Computed values

compound  system  theory  remark  result
oxygen interstitial defect in a-In-Zn-O, In/Zn = 1/3  mean over sites, Fermi level at the conduction band minimum, against ½O2  DD-PBE0  a learned potential made the glass; not checked against measurements, and a related check on crystals missed  formation energy (charge 0) 0.83 eV; formation energy (charge -2) -0.87 eV
Co/Si-terminated CoSi(100) with adsorbed N(CH₃)₂  -  r²SCAN+rVV10//rev-vdW-DF2  the same calculation in rev-vdW-DF2 missed its lab check; the slab's lower magnetic state isn't used  formation energy (against CH4(g), NH3(g) and H2(g)) 0.90 eV
CHCHO adsorbed on the Ru (101̄5) facet  -  rev-vdW-DF2  this method missed its lab check  formation energy (against CH4(g), H2O(g) and H2(g)) 1.50 eV
CHCHNH₂ on Si-terminated NiSi₂(111)  -  rev-vdW-DF2  this method missed its lab check  formation energy (against CH4(g), NH3(g) and H2(g)) 2.11 eV
CH₃C(N)NC(CH₂)CHO adsorbed on the Cu (111) facet  -  r²SCAN+rVV10//rev-vdW-DF2  the same calculation in rev-vdW-DF2 missed its lab check  formation energy (against CH4(g), H2O(g), NH3(g) and H2(g)) 7.96 eV
SiHBr on Si-terminated TaSi₂(101̄2)  -  optB88-vdW//rev-vdW-DF2  the same calculation in rev-vdW-DF2 missed its lab check; the surface itself rearranges  formation energy (against SiH4(g), HBr(g) and H2(g)) -1.75 eV
CN adsorbed on the Mo (111) facet  -  optB88-vdW//rev-vdW-DF2  the same calculation in rev-vdW-DF2 missed its lab check  formation energy (against CH4(g), NH3(g) and H2(g)) 0.66 eV
surface-bound SiHCl₂ on silicon-terminated C54-TiSi₂(111)  -  rev-vdW-DF2  this method missed its lab check  formation energy (against HCl(g), SiH4(g) and H2(g)) -2.30 eV
interstitial O in amorphous In-Ga-Zn-O with an In:Ga:Zn atomic ratio of 10:1:1  at a site where it rests at charge 0 as a peroxide ion, with O bonded to In at 2.09 Å, In at 2.24 Å, and O bonded to Zn at 2.06 Å, In at 2.14 Å, Fermi level at the conduction band minimum, against ½O2  HSE06  a learned potential made the glass; not checked against measurements, and a related check on crystals missed; a single hole may be bound too weakly; one site in one model; a lower form of another sort isn't counted  formation energy (charge -1) 0.57 eV
Rh(cyclo[CH2CHCHCHCHCH])(EtCp) adsorbed on Rh(211)  -  RPBE//rev-vdW-DF2  the same calculation in rev-vdW-DF2 missed its lab check; a bond is so stretched that an adsorbate may be little more than its pieces; some starts fell apart, so it may be short-lived  formation energy (against Rh(s), CH4(g) and H2(g)) 13.69 eV
CH3CH(CH2)OH adsorbed on W(110)  -  RPBE//rev-vdW-DF2  the same calculation in rev-vdW-DF2 missed its lab check  formation energy (against CH4(g), H2O(g) and H2(g)) 2.72 eV
Hf/N-terminated HfN(100) with adsorbed CHCHCHCCH  -  RPBE//rev-vdW-DF2  the same calculation in rev-vdW-DF2 missed its lab check; the program warned about an electronic state  formation energy (against CH4(g) and H2(g)) 7.14 eV
interstitial Cl in amorphous In-Ga-Zn-O with an In:Ga:Zn atomic ratio of 1:3:6  at a site where it rests at charge -1 as a chloride ion, with Cl bonded to Zn at 2.41 Å, Zn at 2.41 Å, Zn at 2.48 Å, Fermi level at the conduction band minimum, against ½Cl2  DD-PBE0  a learned potential made the glass; not checked against measurements; one site in one model; includes a lasting rearrangement of the glass  formation energy (charge -1) -1.81 eV
Al-site Zn near the a-Al₂O₃/a-InGaZn₄O₇ interface  2.1 Å into the amorphous Al2O3 from interface 1, at a site bonded to 4 O, Fermi level at the VBM of amorphous InGaZn4O7, against hcp Zn and fcc Al  r²SCAN  one site in one model; not checked against measurements  formation energy (charge -1) 5.46 eV
CH₃CNHCH₃ adsorbed on the Ir (111) facet  -  r²SCAN+rVV10//rev-vdW-DF2  the same calculation in rev-vdW-DF2 missed its lab check  formation energy (against CH4(g), NH3(g) and H2(g)) 1.39 eV
F on O's site in amorphous Ga-Zn oxide (Ga:Zn = 5:1)  at an O site originally bonded to Ga at 1.80 Å, Ga at 1.83 Å, Zn at 2.03 Å, Fermi level at the conduction band minimum, against ½F2 and ½O2  HSE06  a learned potential made the glass; not checked against measurements; one site in one model; the ion has left its site, so it's more like an interstitial near a neutral vacancy  formation energy (charge -1) -0.09 eV
Al/Ni-terminated NiAl(110) with adsorbed AlH  -  rev-vdW-DF2  this method missed its lab check  formation energy (against Al(s) and H2(g)) -0.43 eV
substitutional N on the O site in amorphous In-Zn-O (In:Zn = 1:1)  at an O site originally bonded to Zn at 1.95 Å, In at 2.07 Å, Zn at 2.08 Å, In at 2.14 Å, Fermi level at the conduction band minimum, against ½N2 and ½O2  HISS  a learned potential made the glass; not checked against measurements, and a related check on crystals missed; one site in one model  formation energy (charge +1) 6.85 eV; formation energy (charge -1) 3.80 eV
a Ga vacancy near the interface of Al2O3 on GaN(0001)  0.8 Å into the GaN from interface 1, the Ga face, (0001), of GaN against Al2O3, at a site bonded to 3 N + 1 O, Fermi level at the VBM of GaN, against α-Ga  HSE06  one site in one model; a hybrid's energy for a metal is a doubtful reference; not checked against measurements  formation energy (charge -1) 8.52 eV
self-trapped-hole peroxide center with net charge +2 in amorphous In-Ga mixed oxide ([In]:[Ga] = 3:1)  on atoms within a few Å of an O site at the top of the valence band, originally bonded to Ga at 1.82 Å, In at 2.06 Å, In at 2.10 Å, Fermi level at the conduction band minimum, against the perfect film  DD-PBE0  a learned potential made the glass; not checked against measurements, and a related check on crystals missed; one site in one model  formation energy (charge +2) 2.59 eV
interstitial O in amorphous In-Ga-Zn-O with an In:Ga:Zn atomic ratio of 2:3:1  at a site where it rests at charge 0 as a peroxide ion, with O bonded to In at 2.13 Å, In at 2.19 Å, and O bonded to Ga at 2.00 Å, Zn at 2.01 Å, Fermi level at the conduction band minimum, against ½O2  DD-PBE0  a learned potential made the glass; not checked against measurements, and a related check on crystals missed; one site in one model  formation energy (charge 0) 0.96 eV; formation energy (charge -2) -1.55 eV
Ni/Si-terminated NiSi(111) with adsorbed SiH₂N(CH₃)₂  -  RPBE//rev-vdW-DF2  the same calculation in rev-vdW-DF2 missed its lab check  formation energy (against CH4(g), NH3(g), SiH4(g) and H2(g)) 1.43 eV
substitutional N on the O site in amorphous In-Zn-O (In:Zn = 1:2)  mean over sites, Fermi level at the conduction band minimum, against ½N2 and ½O2  r²SCAN  a learned potential made the glass; not checked against measurements, and a related check on crystals missed; a single hole may be bound too weakly  formation energy (charge 0) 4.53 eV
molecule of O₂ occupying an interstice in an amorphous oxide of In and Ga in the atomic ratio 1:2  at a site beside a void where it rests at charge 0 as a triplet O2 molecule, with O bonded to no metal, and O bonded to no metal, Fermi level at the conduction band minimum, against O2 gas  HISS  a learned potential made the glass; not checked against measurements, and a related check on crystals missed; without dispersion; one site in one model; includes a lasting rearrangement of the glass  formation energy (charge -1) 0.29 eV; formation energy (charge -2) -0.97 eV
oxygen interstitial defect in a-Ga-Zn-O, Ga/Zn = 1/5  at a site where it rests at charge 0 as a peroxide ion, with O bonded to Zn at 1.94 Å, Zn at 2.00 Å, and O bonded to Zn at 1.96 Å, Zn at 1.97 Å, Fermi level at the conduction band minimum, against ½O2  r²SCAN  a learned potential made the glass; not checked against measurements, and a related check on crystals missed; one site in one model  formation energy (charge 0) 0.62 eV; formation energy (charge -2) -1.20 eV
Hf-site W near the a-HfO₂/a-InGa₃Zn₂O₈ interface  0.6 Å into the amorphous HfO2 from interface 2, at a site bonded to 6 O, Fermi level at the VBM of amorphous InGa3Zn2O8, against bcc W and hcp Hf  r²SCAN  one site in one model; not checked against measurements  formation energy (charge +2) 1.07 eV; formation energy (charge +1) 3.10 eV
atomic H adsorbed on Si-terminated tetragonal MoSi2(112) precovered with 3.2 Cl per nm²  1.24 nm² cell  RPBE//rev-vdW-DF2  the same calculation in rev-vdW-DF2 missed its lab check on clean surfaces  formation energy (against H2(g)) -0.21 eV; change in adsorption energy from the clean surface (positive if weaker) 0.26 eV
SiCl adsorbate on a Sc/Si-terminated ScSi(010) slab (bulk axes c < a < b)  -  optB88-vdW//rev-vdW-DF2  the same calculation in rev-vdW-DF2 missed its lab check; a bond is so stretched that an adsorbate may be little more than its pieces  formation energy (against SiH4(g), HCl(g) and H2(g)) -2.06 eV
fluorine interstitial defect in a-In-Zn-O, In/Zn = 2/1  at a site where it rests at charge -1 as a fluoride ion, with F bonded to In at 2.08 Å, In at 2.12 Å, Fermi level at the conduction band minimum, against ½F2  DD-PBE0  a learned potential made the glass; not checked against measurements; one site in one model  formation energy (charge -1) -3.47 eV
Mo((CH3)3CN)2(HN(CH3)2)N adsorbed on Mo/N-terminated β-Mo2N(001)  -  rev-vdW-DF2  this method missed its lab check; the program warned about an electronic state  formation energy (against Mo(s), CH4(g), NH3(g) and H2(g)) 4.60 eV
Ni(CH3CH(CH2)NCHCHNCH(CH3)CH3) adsorbed on Ni-terminated δ-Ni2Si(100) (axes b < a < c)  -  rev-vdW-DF2  this method missed its lab check  formation energy (against Ni(s), CH4(g), NH3(g) and H2(g)) 6.52 eV
fluorine interstitial defect in a-In-Ga-O, In/Ga = 1/1  mean over sites, Fermi level at the conduction band minimum, against ½F2  r²SCAN  a learned potential made the glass; not checked against measurements  formation energy (charge -1) -3.06 eV